Calculated properties

GFN1-xTB (tight binding) gives ordered NbWSe$_{3.5}$Te$_{0.5}$ (Cm, no. 8) (+1.5% biaxial strain in the (100) plane) a D(E) averaged from about 0.4 eV below to about 0.4 eV above E$_{F}$ of 0.546 states/eV per atom, a strain energy of 2.839 meV atom⁻¹ and an average of the two in-plane principal stresses (tension taken as positive) of 1.661 GPa.
DFT-PBEsol predicts that TiRe3S4Te4 (R3m) has a D(E) averaged from about 0.4 eV below to about 0.4 eV above E$_{F}$ of 0.489 states/eV per atom.